Calculated properties

Cd2Hg2STe3 (Pmm2, #25), neutral Hg-on-Cd antisite defect (HgCd) (next to 2 S and 2 Te), 32-atom cell by r2SCAN meta-GGA → calculated gap between the highest occupied and lowest unoccupied levels 0.148 eV
HfZr2MoN4 (P3m1, #156), P substituting for N (PN) (next to 3 Hf and 3 Mo), 1 in 16 by DFT (PBEsol) → density of states within about 0.4 eV of the Fermi energy 0.393 states/eV per atom
HfTaNiSi2 (C2/m), (010) surface, 3.8 Å film by r2SCAN meta-GGA → average nearest-neighbor distance 2.441 Å, slab thickness between the outermost nuclei 2.507 Å, minimum interatomic distance 2.331 Å
YPb3 (Pm-3m, #221), Ca substituting for Y (CaY), 12.5% Ca by r2SCAN meta-GGA → unit cell dimension a 4.870 Å, average of the 12 shortest interatomic distances from the doping site 3.454 Å, relative change in volume per atom 0.580 %
Si2CGe (Pmc21) by HSE12s → density of states within about 0.4 eV of the Fermi energy 0.044 states/eV per atom
IrPt2Ni3Al6 (P4mm, #99), neutral Ir-on-Ni antisite defect (IrNi) (next to 8 Al), 48-atom cell by r2SCAN meta-GGA → mean outward relaxation of the nearest neighbours around the defect 0.063 Å, largest displacement magnitude among host-lattice atoms 0.305 Å
SrTiO3 (Imma, #74), N substituting for O (NO) (5-fold site), 16.7% N by DFT (PBEsol) → net spin magnetisation per cell 0.993 μ_B, largest single-site spin moment (m_max) 0.583 μ_B
Hf2CoAu (P21/m, #11), (0 1 0) surface, 6.2 Å film by HSEsol → vacuum work function 4.00 eV
CdHgSSe (Cm, #8) by r2SCAN meta-GGA → density ρ 6.399 g/cm3, average nearest-neighbor distance 2.582 Å, unit cell dimension a 7.391 Å, unit cell dimension b 12.80 Å, lattice parameter c 7.406 Å, conventional unit cell angle β 109.5 deg
TiPd4 (I4/m, #87), (1 1 0) surface, 13.1 Å film by PET-MAD-S 1.6 (machine-learned potential) → E_surf 1.90 J/m²
Cd6S5Se (C222, #21) by r2SCAN meta-GGA → unit cell dimension a 5.922 Å, unit cell dimension b 17.75 Å, lattice parameter c 5.921 Å
In3Ga2P4Sb (R3m, #160), (11-20) surface, 6.2 Å film by r2SCAN meta-GGA → E_surf 0.60 J/m²
LaPtSi2 (Cmcm, #63) by DFT (PBEsol) → calculated energy band gap 0.00 eV
Ti4RhAg (P4/mmm, #123), (1 1 0) surface, 8.5 Å film by r²SCAN+rVV10 → density of states within about 0.2 eV of the Fermi energy 1.102 states/eV per atom
SrCrMn2F8 (Cmmm, #65) by SevenNet-l3i5 (machine-learned potential) (remark: not the ground state) → shear modulus (VRH average) 20.43 GPa, modulus of elasticity (Hill average) 55.52 GPa, Poisson's ratio (Voigt–Reuss–Hill average) 0.358, aggregate compressional wave velocity VP 5.030 km s⁻¹, S-wave velocity of the polycrystalline material 2.363 km s⁻¹, Debye temperature from elastic wave velocities 319.8 K
Sr2Sb2Te, (101)-oriented slab, about 12 Å thick (on the ordered crystal's own axes), with Nb for the outermost Sb by vdW-DF3-opt1 → density of states within about 0.2 eV of the Fermi energy 1.221 states/eV per atom